Simulation summary

Formula; Case; Theory; Remark; Result
amorphous HfO2 with 6.7 OH per nm²; reaction Si(nPr)Cl3 → Si(nPr)Cl2* + Cl* (Si(nPr)Cl3 = trichloro(propyl)silane), 1.19 nm² cell; r²SCAN+rVV10; "not checked against measurements; one patch of a glass that a learned potential made; other bonds change too"; reaction energy (from the separated reactants to the adsorbed products) -1.77 eV
bare Cu(111); reaction Ru(tmm)(CO)3 → Ru(CO)3* + tmm* (Ru(tmm)(CO)3 = tricarbonyl(trimethylenemethane)ruthenium), 0.88 nm² cell; RPBE//r²SCAN+rVV10; not checked against measurements; reaction energy (from the separated reactants to the adsorbed products) 1.12 eV
a-SiO2 with a Si-CH3 coverage of 4.1 nm⁻²; "reaction RuCp2 → Ru(C5H5)* + C5H5* (opening one of the surface's Si-O bonds; RuCp2 = bis(cyclopentadienyl)ruthenium), 1.45 nm² cell"; HSE06-D3(BJ)//r²SCAN+rVV10; "not checked against measurements; may include the release of crowding strain; one patch of a glass that a learned potential made; the slab may have a lower form"; reaction energy (from the separated reactants to the adsorbed products) 3.73 eV
native oxide of molybdenum, modeled as amorphous MoO3 with 4.1 OH per nm²; reaction Mo(MeCp)(CO)2(NO) → Mo(CO)2(NO)* + MeCp* (Mo(MeCp)(CO)2(NO) = dicarbonyl(methylcyclopentadienyl)(nitrosyl)molybdenum), 1.46 nm² cell; optB88-vdW//r²SCAN+rVV10; "not checked against measurements; a structure isn't fully relaxed; one patch of a glass that a learned potential made; other bonds change too"; reaction energy (from the separated reactants to the adsorbed products) -0.95 eV
Mo(110)-(2×1)-O (0.5 ML, threefold hollow sites); reaction Ru(tmm)(CO)3 → Ru(CO)3* + tmm* (Ru(tmm)(CO)3 = tricarbonyl(trimethylenemethane)ruthenium), 1.12 nm² cell; optB88-vdW//r²SCAN+rVV10; not checked against measurements; reaction energy (from the separated reactants to the adsorbed products, with the surface annealed) -0.82 eV
β-Si3N4(0001) surface terminated with 6.0 Si-H and 6.0 NH groups per nm²; reaction N-H* + Ru(tmm)(CO)3 → N-Ru(CO)3(tmm·H)* (Ru(tmm)(CO)3 = tricarbonyl(trimethylenemethane)ruthenium), 1.50 nm² cell; ωB97M-V//r²SCAN+rVV10; not checked against measurements; reaction energy (from the separated reactants to the adsorbed products, with the surface annealed) 0.15 eV
monoclinic ZrO2(-111), hydroxylated (4.5 bridging OH per nm²); "reaction [C2H5O]* + MoCl5 → Cl* + [C2H5O]MoCl4 at a full inhibitor layer of ethanol (bound by EtOH + OH* → C2H5O* + H2O; 4.5 per nm²), less one molecule per cell,, 1.33 nm² cell"; rev-vdW-DF2//r²SCAN+rVV10; not checked against measurements; reaction energy (from the separated reactants to the separated products) -0.75 eV
0.25 ML O(hcp)/Ru(0001) in the (2×2) phase; "reaction MoO2Cl2 → MoO2Cl* + Cl* at a full inhibitor layer of butanethiol (bound by BuSH → C4H9S* + ½ H2; 5.7 per nm²), 1.76 nm² cell"; rev-vdW-DF2//r²SCAN+rVV10; "not checked against measurements; the inhibitors move aside, over an unknown barrier"; reaction energy (from the separated reactants to the adsorbed products) 1.00 eV
amorphous Al2O3 with 7.2 OH per nm²; "reaction SiPh(OMe)3 → SiPh(OMe)2* + OMe* (with one of the surface's OH pulled off it and onto the Si, so that the unit has no bond to the surface; SiPh(OMe)3 = trimethoxy(phenyl)silane), 2.22 nm² cell"; rev-vdW-DF2//r²SCAN+rVV10; "not checked against measurements; a product has no bond to the surface, and might desorb; one patch of a glass that a learned potential made; the slab has a lower form"; reaction energy (from the separated reactants to the adsorbed products) -1.07 eV
germanium (100) surface, 2×1 dimer reconstruction, with one hydrogen atom on each dimer atom; reaction MoO2Cl2 → MoO2Cl* + Cl*, 1.28 nm² cell; r²SCAN+rVV10; not checked against measurements; reaction energy (from the separated reactants to the adsorbed products, with the surface annealed) 0.06 eV
clean (111) surface of rhodium; "reaction MoO2Cl2 → MoO2Cl* + Cl* at a full inhibitor layer of butanethiol (bound by BuSH → C4H9S* + ½ H2; 7.0 per nm²), 0.99 nm² cell"; r²SCAN+rVV10; "not checked against measurements; a product has no bond to the surface, and might desorb; includes a rearrangement of the surface; r2SCAN+rVV10's magnetism here may be an artefact; the inhibitors move aside, over an unknown barrier"; reaction energy (from the separated reactants to the adsorbed products) 0.12 eV
clean NiAl(110) surface; reaction MoOCl4 → MoOCl3* + Cl*, 0.92 nm² cell; r²SCAN+rVV10; not checked against measurements; reaction energy (from the separated reactants to the adsorbed products) -3.51 eV